DFT results

With rSCAN, we obtain for CdMnTe2 (Pm) (remark: doubtful: it includes the strain energy of another functional's geometry) a ΔHf of -0.56 eV per atom.

Calculations on KSnSb (P63mc) with PBEsol yield a ΔHf of -0.33 eV per atom.

Calculations on ordered Mg0.75Zn0.25O (P2_1/m, #11) with PBE yield a ΔHf of -2.37 eV per atom.

Calculations on GaB3N2As2 (Pmm2, #25) with rev-vdW-DF2 yield a ΔHf of 0.16 eV per atom.

With PBEsol, we obtain for Ir3NiGeSi3 (Pm) a ΔHf of -0.61 eV per atom.

With LAK, we obtain for ordered Ti0.5Zr0.5N (P-6m2, #187) a ΔHf of -1.69 eV per atom.

With PBEsol, we obtain for PbGe3Se4 (Cm, #8) a ΔHf of -0.29 eV per atom.

With rev-vdW-DF2, we obtain for MgGe2SnSe5 (P3m1, #156) a ΔHf of -0.44 eV per atom.